Q: What does HSE06 ΔSCF on r2SCAN+rVV10 geometries give for a C atom (in a molecule with no bond to the surface; bonded to 3 H and N; one of 3 alike) of intact adsorbed AlH3(NMe3) on (101) surface of α-cristobalite SiO₂ with a single-silanol density of 4.9 nm⁻² (coverage 0.61 per nm²) (remark: its lab check passed, but had no case like this)?
A: The BE(C 1s) relative to E_vac of the surface prior to adsorption (single-line experimental calibration) is 292.13 eV.